First-principles data

With r²SCAN, we obtain for K substituting for Hf in HfSiO4 (I41/amd) (1 in 8) (remark: doubtful: it includes the strain energy of another functional's geometry) a substitutional energy of 15.76 eV.
With PBEsol, we obtain for the (10-10) surface of GdPdSb (P63mc) (15.8 Å film) a ⟨dNN⟩ of 2.771 Å, a film thickness measured between the outermost atomic centers of 14.55 Å and a shortest interatomic distance of 2.630 Å.